r2SCAN with half a core hole run on amorphous Ga-Zn-O with Ga:Zn = 1:1, O atom (neighbours Ga at 1.85 Å (which has 4 O), Ga at 1.87 Å (4 O), Zn at 2.00 Å (3 O), Zn at 2.43 Å (4 O); 3.48 Å from the defect) at an O vacancy (charge 0; the missing O was bonded to 2 Ga and 1 Zn; nearest metals Ga at 1.4 Å, Zn at 1.8 Å, Ga at 2.1 Å, Ga at 3.3 Å and Zn at 3.3 Å) (remark: such values missed their lab check; a learned potential made the glass) finished: shift of the onset of the O K-edge absorption (relative to the same atom without the defect) = -0.62 eV, shift of the centroid of the O K-edge absorption (relative to the same atom without the defect) = 0.19 eV